r2SCAN gives the hafnium iron carbide Hf$_4$FeC$_3$ (P6$_3$/mmc) a volume of 13.9 Å³ per atom. r2SCAN gives Y5Si2 (C2/c) a density of 4.36 g/cm³, an energy above competing phases of 29 meV/atom, a cohesive energy of 4.85 eV/atom and a states at Fermi level of 0.53 per eV per atom. r2SCAN gives the barium tungsten arsenide Ba$_3$WAs$_4$ (P$\bar{4}$2$_1$c) a volume of 32.5 Å³ per atom. r2SCAN predicts that VNiC (P-1) (remark: the magnetic order is undecided) has a net magnetic moment of 0.14 μB per atom. r2SCAN+rVV10 gives the barium gallium carbide BaGa$_4$C$_5$ (Cmcm) a volume of 15.7 Å³ per atom. r2SCAN gives CuLa2SiN4 (P21/m, monoclinic) a formation energy of -1.00 eV per atom. r2SCAN+DMFT at 600 K with a fixed double counting, paramagnetic predicts that the Li-Co-Ga compound Li$_3$Co$_3$Ga$_4$ (P$\bar{3}$) (double counting: fixed, bands: r2scan, kelvin: 600) has a paramagnet's gap by DMFT of 0.0 eV, a paramagnet's largest lasting local moment along one axis by DMFT of 0.55 μB and a largest instantaneous local moment along one axis by DMFT of 1.54 μB. HSE06 predicts that Na$_3$La$_9$Gd$_4$Ru$_4$I$_{20}$ (P1) has a theoretical band gap of 0.52 eV.